First-principles data

AcHICl (space group No. 160) by r²SCAN+rVV10 => B/G 1.59, longitudinal elastic wave velocity (v_l) 2.79 km/s, shear sound velocity 1.63 km/s, Debye-averaged speed of sound 1.81 km/s, Debye temperature 176 K, minimum lattice thermal conductivity κ_min 0.36 W m-1 K-1
Sr2Pt5Au5 (space group No. 47) by r²SCAN (remark: metallic, and in good metals electrons carry most of the heat) => B/G 2.58, longitudinal elastic wave velocity (v_l) 3.76 km/s, shear sound velocity 1.90 km/s, Debye-averaged speed of sound 2.13 km/s, Debye temperature 234 K, minimum lattice thermal conductivity κ_min 0.57 W m-1 K-1